According to PBE+D3(BJ), monoclinic ScNbS$_{4}$ (space group P2/m, No. 10) has a theoretical band gap of 0.00 eV. At the PBE level, Ba2SrTi3O9 (space group Pm) shows a theoretical widest gap near the Fermi level of 2.280 eV and a theoretical gap between filled and empty levels of 2.280 eV. According to PBEsol, the (11-20) surface of Cr2SbTe (space group P-6m2) (8.0 Å film) has a mean distance to the nearest neighbour of 2.666 Å, a distance between the film's outermost nuclei of 6.417 Å and a shortest distance between two atoms of 2.633 Å. At the PBE level, the (111) face of awaruite (Ni$_{3}$Fe) (10.2 Å thick film) shows a net magnetic moment of 1.23 μB per atom.